First-principles data

- La12Co6In (space group Im-3): PBE largest spin moment on one atom 0.000 μB
- Sr2MgReO6 (space group Fm-3m, no. 225), pressurized to 20 GPa: BLYP (remark: doubtful) largest spin moment on one atom 0.002 μB
- Li8VO6 (space group R-3, no. 148): r²SCAN largest spin moment on one atom 0.998 μB
- Ba2RuCrO6 (space group I4/mmm, no. 139): r²SCAN largest spin moment on one atom 2.700 μB
- MnAs2O4 (space group P42/mbc, no. 135): PBEsol (remark: not the ground state) largest spin moment on one atom 4.403 μB
- ZrTi2VO8 (space group Cm): PBE largest spin moment on one atom 1.037 μB
- Ca4Ni2O7 (space group Cmce, no. 64): r²SCAN largest spin moment on one atom 0.870 μB
- YCo3Ni4O12 (space group Im-3, no. 204): PBE+U largest spin moment on one atom 2.020 μB
- orthorhombic CrVO4: PBEsol (remark: not the ground state) largest spin moment on one atom 2.670 μB [lab value: ordered moment = 2.1 μB (CrVO4 type, for Cr, neutron diffraction)]
- AuFeOS (space group R3m, no. 160), (0001) in-plane biaxial strain of +2.4%, no out-of-plane cell relaxation: r²SCAN largest spin moment on one atom 2.046 μB
- Ti3Fe2Ge (space group Fd-3m): PBE largest spin moment on one atom 0.000 μB
- Cr3Mn3O8 (space group P-1): r²SCAN largest spin moment on one atom 4.440 μB
- filled skutterudite LaFe4As12 (space group Im-3, no. 204): PBE largest spin moment on one atom 0.170 μB
- LaGdO2Te (space group P3m1): PW91 largest spin moment on one atom 7.018 μB
- K3B2V3O12 (space group P-62m, no. 189): PBE+U largest spin moment on one atom 0.000 μB
- Li2MnV3O8 (space group R3m), at 8 GPa: mBJ largest spin moment on one atom 4.167 μB